First-principles data

reaction MoH2(EtCp)2(g) + 4 H2(g) → Mo(s) + 7 C2H4(g) | optB88-vdW//rev-vdW-DF2 (remark: this method missed its lab check, putting depositions too far uphill) | reaction energy without zero-point or thermal corrections 2.27 eV | Gibbs free energy of reaction at 200 °C and 1 bar partial pressure of each gas 0.30 eV | Gibbs free energy of reaction at 300 °C and 1 bar partial pressure of each gas -0.20 eV | Gibbs free energy of reaction at 400 °C and 1 bar partial pressure of each gas -0.67 eV
reaction RuOF4(g) + SiH(CH3)3(g) → Ru(s) + SiF4(g) + CO(g) + 2 H2(g) + 2 CH3(g) | r2SCAN+rVV10//rev-vdW-DF2 (remark: this method missed its lab check, putting depositions too far uphill) | reaction energy without zero-point or thermal corrections -3.38 eV | Gibbs free energy of reaction at 200 °C and 1 bar partial pressure of each gas -6.41 eV | Gibbs free energy of reaction at 300 °C and 1 bar partial pressure of each gas -6.93 eV | Gibbs free energy of reaction at 400 °C and 1 bar partial pressure of each gas -7.45 eV